Calculated properties

formula  symmetry  method  computed band-gap energy [eV]  measured
AgAsS  Pca2_1  hybrid DFT (HSE06)  0.0  -
MnCuRbS2  Cmme  hybrid DFT (HSE06)  3.0  -
CeSiBO5  P31  hybrid DFT (HSE06)  4.7  -
TaBiCaO5  Pbca  hybrid DFT (HSE06)  4.3  -
Nb2CaO6  P2_1/c  DD-r2SCANH with spin-orbit coupling  5.4  -
GaBe2CuSe4  I-42m  DFT (r2SCAN)  2.0  -
Nb4Na3O12  P1  hybrid DFT (HSE06)  0.0  -
Ta4Cu2O11  C2/c  hybrid DFT (HSE06)  2.6  -
ZnCd2MgTe4  I-4  TASK  2.7  -
GaMg2AgSe4  I-42m  hybrid DFT (HSE06)  2.5  -
SbPO4  P2_1/m  r2SCAN+rVV10  4.6  -
CrZn3O6  P-1  hybrid DFT (HSE06)  2.4  -
Y2O2Se  P-3m1  DD-r2SCANH with spin-orbit coupling  3.7  -
beta-TiLi2O3  C2/c  hybrid DFT (HSE06)  4.9  -
C  Fd-3m  hybrid DFT (HSE06)  5.3  band gap 5.47 eV (diamond, undoped)
BaLi2Te2  P-3m1  hybrid DFT (HSE06)  2.9  -